| compound | space group | system | theory | remark | highest-frequency Γ mode without LO–TO splitting [cm-1] |
|---|---|---|---|---|---|
| PtPd3 | R-3m, rhombohedral | - | GGA-PBEsol | without LO-TO splitting | 229 |
| BaSrCd2O2S2 | P3m1, trigonal | - | GGA-PBEsol | without LO-TO splitting | 521 |
| Al2Se2Te | I41md, tetragonal | 2 GPa | GGA-PBEsol | without LO-TO splitting | 439 |
| Ge7C | Cm, monoclinic | - | GFN1-xTB (tight binding) | without LO-TO splitting | 392 |
| Pb4CdS4Se | R3m | - | GGA-PBEsol | without LO-TO splitting | 237 |
| NaAsSe3 | C2/m | - | PET-OMat-S (machine-learned potential) | doubtful: it relaxed to a cell whose proportions differ from the given one's by over 8%; without LO-TO splitting | 258 |
| ZrW3Se7Te | P3m1, trigonal | - | rVV10 | without LO-TO splitting | 280 |
| In2GaAlSb3As | P1, triclinic | (001) biaxial strain, ε = -1% | PET-MAD-S 1.6 (machine-learned potential) | without LO-TO splitting | 330 |
| Ga2BNP2 | Cm | - | MACE-MPA-0 (machine-learned potential) | without LO-TO splitting | 586 |
| TiZn2Si | P4/mmm | +2% biaxial strain in the (001) plane, other dimensions held | MACE-MPA-0 (machine-learned potential) | without LO-TO splitting | 260 |
| Al4GeO8 | C2/m, monoclinic | under uniaxial strain of +1% in the [100] direction | GGA-PBEsol | without LO-TO splitting | 878 |
| Y3Sc2InN6 | C2/m, monoclinic | uniaxial strain ∥ [010]: +3.6%, transverse dimensions constant | GGA-PBEsol | without LO-TO splitting | 588 |